Computed values

[PBE0-D3(BJ)/SMD//B3LYP-D4] the aqueous cleavage of the Ge-H bond of Ge(SiH3)3-H (a cluster model of SiGe) by OH⁻, 3 further explicit waters, etchant at 1 mol/L, direct path with no adduct (remark: this method missed its lab check): relative Gibbs energy of the pre-reactive complex (25 °C, separated reactants as zero) = 34.3 kJ/mol, Gibbs energy of the transition state relative to the separated reactants (2 Ge-O bonds form, Ge-H breaks and H transfer, 25 °C) = 119.3 kJ/mol, ΔGPC relative to isolated reactants (T = 25 °C) = 34.0 kJ/mol
[r2SCAN-D4/SMD//B3LYP-D4] SiF3–OSiH3 + H2O (aqueous Si–O cleavage assisted by H3PO4, SiO2 cluster model), 3 additional explicit water molecules, 1 M etchant, associative mechanism (remark: this method missed its lab check): relative Gibbs energy of the pre-reactive complex (25 °C, separated reactants as zero) = 17.1 kJ/mol, Gibbs free energy of the first transition state (Si-O bond formation) relative to the separated reactants at 25 °C = 36.3 kJ/mol, Gibbs energy change from the separated reactants to the first intermediate (adduct) at 25 °C = 9.8 kJ/mol, ΔG of the second intermediate vs. separated reactants (adduct, 25 °C) = 19.4 kJ/mol, Int3 adduct free energy vs. free reactants (25 °C) = 23.8 kJ/mol, free energy of the Si–O bond-breaking transition state TS4 relative to the isolated reactants at 25 °C = 39.6 kJ/mol